Computed values

Compound & Space group & System & Theory & Remark & Result \\
\hline
amorphous gallium zinc oxide with an atomic Ga:Zn ratio of 5:1 & - & O atom (bonded to 2 Ga; to 3 Ga without the defect; 3.72 Å from the defect) at an O vacancy (charge +2; the missing O was bonded to 3 Ga; nearest metals Ga at 2.0 Å, Ga at 2.2 Å, Ga at 2.2 Å, Ga at 3.1 Å and Ga at 3.6 Å) & LAK on r2SCAN geometries & such values missed their lab check; a learned potential made the glass; the sign means little, as η is near 1 & NQCC C_Q for ¹⁷O 4.64 MHz \\
IrF$_{6}$ on NH-precovered Ir(211) (7.3 NH/nm²) & - & surface cell area 1.09 nm² & optB88-vdW//rev-vdW-DF2 & the same calculation in rev-vdW-DF2 missed its lab check on clean surfaces; includes a transfer of charge that depends on the cell, and is probably overstated & adsorption energy ΔE$_{ads}$ (exothermic negative) -3.41 eV \\
Au adatom on freestanding monolayer 2H-WSe$_{2}$ under 2% biaxial tensile strain & - & - & rev-vdW-DF2 & its spin or shape changed in this method; not checked against measurements & E^f[D^0] with fcc Au as the Au reservoir 2.49 eV \\
extra carbon atom in an interstitial position near the SiO$_{2}$/SiC(11$\bar{2}$0) boundary (4H polytype) & - & 6.3 Å deep in the 4H-SiC at interface 2, +2 charge state bonded to 1 C + 2 Si, -2 charge state bonded to 1 C + 3 Si & HSE06 & one site in one model; shallow levels aren't counted & equilibrium defect charge at E$_{F}$ − E$_{V}$ = 0, referenced to the 4H-SiC valence band 2 e; stable defect charge in the n-type limit (E$_{F}$ = E$_{CBM}$) of 4H-SiC -2 e \\
surface reaction CH$_{3}$CH(CH$_{3}$)OH_ads → CH$_{3}$C(CH$_{3}$)OH_ads + H_ads on Ru(0001) with 2.0 × 10¹⁴ cm⁻² of preadsorbed CH$_{2}$CHCHCH$_{2}$ & - & surface cell area 1.02 nm² & RPBE//rev-vdW-DF2 & the reactant is unbound in this method, so this means little & reaction barrier measured from the adsorbed reactant 1.37 eV \\
sublimation 1/4 Cu4(C6H6F9O3P)4(O2CCF3)4(s) → CuC8F12H6O5P(g) (C6H6F9O3P has SMILES FC(F)(F)COP(OCC(F)(F)F)OCC(F)(F)F) & - & type: molecular crystal, space group: C2/c, Z (primitive): 2, model: ordered (actual crystal disordered) & r2SCAN+rVV10//rev-vdW-DF2 & the same calculation in rev-vdW-DF2 missed its lab check on differences between like compounds & static sublimation energy without vibrational contributions 192.1 kJ/mol; ΔH$_{sub}$(298 K) estimated as ΔE$_{static}$ − 2RT 187.1 kJ/mol \\
WO$_{3}$ (amorphous) & - & reaction W-O + H2S → W-SH + H-O of one molecule with one W-O bond, attack on W bonded to 5 O, cleaving one typical 2.02 Å bond to O that bridges 2 W at 170° & r2SCAN+rVV10 & barely checked against measurements; a learned potential made the glass; other bonds change too; its cells are open ones, with large voids; probably about 0.2 eV too low, to judge by coupled cluster on molecules; the search is unsure in glasses with a metal; the attacked bond doesn't fully break & activation barrier ΔE‡ referenced to the molecule's most stable precursor state at the bond 1.14 eV \\
CHC(C)N* dissociation to CHCC* + N* on the CoSi$_{2}$(110) surface exposing both Co and Si & - & - & harmonic transition-state theory on r2SCAN+rVV10//rev-vdW-DF2 & the same calculation in rev-vdW-DF2 missed its lab check on barriers & base-10 logarithm of the forward reaction rate constant in s⁻¹ at 200 °C -0.6; base-10 logarithm of the forward reaction rate constant in s⁻¹ at 300 °C 1.9; base-10 logarithm of the forward reaction rate constant in s⁻¹ at 400 °C 3.7; log10(k$_{rev}$/s⁻¹) at 300 °C, per site at unit coverages 7.0 \\
TiCpCl3 adsorbed on Al-terminated γ-TiAl(110) precovered with 5.8 C2H5 per nm² & - & surface cell area 1.37 nm² & rev-vdW-DF2 & the surface itself rearranges; may include a further rebuilding of the surface & longest Ti-C bond length in the adsorbate 2.37 Å; C–C bond length in the adsorbate 1.42 Å; longest Ti-Cl bond length in the adsorbate 2.24 Å \\
corundum (Al$_{2}$O$_{3}$) & - & C-on-O substitution paired with an interstitial H atom, spin state with total moment 1 μB for defect charge -2 and 0 μB for defect charge -3 & DD-r2SCAN & one charge is never the lowest (negative U); the pair isn't bound at some charges; such values missed their lab check & photon energy of vertical emission on electron capture at charge -2, if radiative 1.01 eV; optical ionization energy (vertical) for electron detrapping from charge -3 5.97 eV; photon energy of vertical emission on hole capture at charge -3, if radiative 4.18 eV; vertical absorption energy for exciting a valence band electron to the defect at charge -2 9.14 eV \\
gaseous WCl5(SMe2) & - & name: pentachloro(dimethyl sulfide)tungsten & G0W0@ωB97X-D3(BJ)//ωB97X-D3(BJ) & not checked against measurements & binding energy of occupied level 19, counted from the highest, with levels of like energy grouped 23.9 eV; binding energy of occupied level 20, counted from the highest, with levels of like energy grouped 24.3 eV; binding energy of occupied level 21, counted from the highest, with levels of like energy grouped 24.6 eV; binding energy of occupied level 22, counted from the highest, with levels of like energy grouped 25.3 eV; binding energy of occupied level 23, counted from the highest, with levels of like energy grouped 26.4 eV \\
amorphous gallium zinc oxide with an atomic Ga:Zn ratio of 2:1 & - & Ga atom (bonded to 5 O; 2.38 Å from the defect) at interstitial H (charge +1; as a hydroxyl; nearest metals Ga at 2.4 Å, Ga at 2.5 Å, Zn at 2.5 Å, Ga at 2.6 Å and Ga at 3.4 Å) & HSE06 on r2SCAN geometries & such values missed their lab check; a learned potential made the glass; includes a lasting rearrangement of the glass & C_Q(⁷¹Ga) 11.9 MHz \\
cleavage of the Si–Br bond in Si(SiH$_{3}$)$_{3}$–Br (a cluster model of halogen-etched silicon) by HF in aqueous solution & - & plus 3 explicit H2O, etchant conc. 1 M, proceeding associatively & ωB97M-V/SMD//B3LYP-D4 & this method missed its lab check & relative electronic energy of TS1 (Si–F formation and 2 H transfers, separated reactants taken as zero) -17.8 kJ/mol \\
HfZrO4 & Pc & Al on Zr's site next to Y on Hf's site, an ordered alloy, in its lowest form at each charge & r2SCAN & its two charges lie on unlike sites or axes; not checked against measurements & (2-/0) charge transition level above the VBM 0.62 eV; linear pressure coefficient of ε(0/-2) − E$_{VBM}$ -4 meV/GPa; pressure coefficient of E$_{C}$ − ε(0/-2) 17 meV/GPa \\
4H-SiC (P63mc) doped with manganese to 1.3×10²¹ cm⁻³ (2.78% of the silicon sites) & - & neutral impurity under periodic boundary conditions, cubic-like (k) site surrounded by 4 C, site-symmetry group 3m, cell held at the undoped r2SCAN lattice, without spin-orbit coupling & HSE06 on r2SCAN geometries & not checked against measurements; another form is close in energy, and other methods may prefer it & total spin moment per impurity 3 μ_B; on-site magnetic moment of manganese 3.32 μ_B; magnetization on the sites adjacent to Mn -0.41 μ_B \\
rock-salt MgO & - & Sc-on-Mg substitution paired with a Sc-on-Mg substitution, charge +1, spin 1/2, about D2h symmetry, nucleus: Sc with 6 O at 2.11 to 2.17 Å, part of the defect and with the most spin, mean of 2 alike & r2SCAN on HSE06 geometries & transition-metal guests' couplings missed their lab check; the orbital term is left out, and may be large & scandium-45 isotropic hyperfine constant -33.5 MHz; anisotropic hyperfine constant b of ⁴⁵Sc (A∥ = a + 2b) -20.7 MHz \\
the reaction Si3H8* → SiH3SiH2SiH2* + H* on Si-terminated NbSi2(10-12) precovered with 9.1 Cl per nm² & - & 1.53 nm² cell & harmonic transition-state theory on rev-vdW-DF2 & this method missed its lab check on clean surfaces' barriers; the layer has a lower arrangement that the search missed; the surface itself rearranges; the layer rearranges into a higher form than its reference, and a lower one may exist; the search may have missed a lower arrangement of the layer; may include a further rebuilding of the surface; the barrier may be far too high, as the top wasn't joined to the reactant; getting through the layer probably has a higher barrier; no saddle, as the path falls straight to the products; further bonds break past the saddle & log10(s$_{r}$) at 300 °C, with s$_{r}$ the reactive sticking coefficient without blocking by the layer -8.1 \\
α-cristobalite SiO2(101) with 4.9 single silanols per nm², then modified (OH replaced by Cl: 1.2 per nm²) & - & recoil ejection of Si from the surface, one trajectory with 30.48 eV imparted along the outward normal to Si lying 2.77 Å below the uppermost atom and held to the surface by 4 Si-O bonds, 1.63 nm² surface cell at 0 K & r2SCAN molecular dynamics & - & magnetisation integrated within the Si's atomic spheres at t = 35.39 fs 0.24 μ_B; magnetisation integrated within the Si's atomic spheres at t = 42.57 fs 0.30 μ_B; magnetisation integrated within the Si's atomic spheres at t = 53.07 fs 0.36 μ_B; magnetisation integrated within the Si's atomic spheres at t = 63.57 fs 0.43 μ_B; magnetisation integrated within the Si's atomic spheres at t = 75.57 fs 0.47 μ_B \\
short-circuited Ru(0001)/Hf$_{0.5}$Zr$_{0.5}$O$_{2}$(001)/Ru(0001) capacitor with a polar Pca2_1 film & - & 8 cation planes thick, ordered alloy, hcp Ru strained to fit the film, abrupt single-domain model, polarization counted from cubic fluorite, polarized from bottom to top, with one O moved from the film's outermost layer into the electrode at the top interface, one per 79 Å², neutral cell & PBEsol with a finer k-mesh on r2SCAN+rVV10 geometries & the same calculation in r2SCAN+rVV10 missed its lab check; the electrode is strained by up to 5.9% & ΔE for O transfer (film → electrode) 3.37 eV \\
clean RuAl(110) & - & O atom (bonded to C; O-C 1.15 Å; one of 2 alike) of intact adsorbed dicobalt hexacarbonyl tert-butylacetylene, surface coverage 1.00 nm⁻² & r2SCAN ΔSCF on r2SCAN+rVV10 geometries & its lab check passed, but had no case like this; partly dissociated, with a bond stretched by over 18%; at best metastable, as a reacted form is lower; a charge-transfer final state, so the main line may lie higher & E$_{B}$(O 1s) (E$_{F}$ = 0, calibrated to one experimental line) 532.19 eV \\
In-Ga-Zn oxide (amorphous, 1:4:1 metal atomic ratio) & - & O atom (neighbours Ga at 1.87 Å (which has 4 O), Ga at 1.94 Å (4 O), Ga at 2.07 Å (5 O), In at 2.43 Å (6 O); 3.42 Å from the defect) at an O vacancy holding one H (charge +1; as H on metal; the missing O was bonded to 1 In, 1 Ga and 2 Zn; nearest metals Zn at 1.9 Å, Zn at 1.9 Å, In at 2.2 Å, Ga at 2.5 Å and Ga at 3.6 Å) & LAK on r2SCAN geometries & such values missed their lab check; a learned potential made the glass & NQCC C_Q for ¹⁷O 2.28 MHz; asymmetry η$_{Q}$ of the quadrupole coupling tensor 0.70 \\
Ge-H bond oxidation by aqueous ClO⁻ (SiGe cluster model Ge(SiH$_{3}$)$_{3}$-H) & - & etchant conc. 1 M, single-step oxidation, 3 added explicit H₂O & r2SCAN-D4/SMD//B3LYP-D4 & this method missed its lab check; B3LYP-D4 and ωB97M-V disagree, so the saddle may be misplaced; only the oxidant's O transfer was searched, and its Cl transfer may be much faster; ωB97M-V's barriers for Ge and SiGe are far above those from measured etch rates & Gibbs free energy barrier at 25 °C (largest rise from the reactants or any preceding minimum) 60.7 kJ/mol; log₁₀(k$_{TST}$/s⁻¹) per bond (25 °C, [etchant] = 1 M) 2.2 \\
In-Ga-Zn oxide (amorphous, 5:1:6 metal atomic ratio) & - & In atom (bonded to 5 O at 2.02 to 2.55 Å), non-defective cell, melt-quench realization 6 & LAK on r2SCAN geometries & such values missed their lab check, which had only other elements; a learned potential made the glass & ¹¹⁵In nuclear quadrupole coupling constant (C_Q) -411 MHz \\
amorphous indium gallium oxide with an atomic In:Ga ratio of 2:1 & - & Ga atom (bonded to 6 O; 2.67 Å from the defect) at interstitial H (charge -1; as a hydroxyl; nearest metals In at 2.5 Å, Ga at 2.7 Å, In at 2.8 Å, In at 2.8 Å and Ga at 2.9 Å) & r2SCAN & not checked against measurements; a learned potential made the glass; it may ionize in a larger cell; metals trap two of the electrons, and in HSE06 such forms are almost never as stable as charge +1; includes a lasting rearrangement of the glass; without the cell's charged background, about 0.2 eV higher per unit of positive charge; with the core hole its sign may differ & ΔE$_{B}$(Ga 1s, initial state) with respect to the pristine-film Ga average -0.66 eV; Ga 1s binding energy shift in the initial-state approximation, relative to the same atom without the defect 0.05 eV \\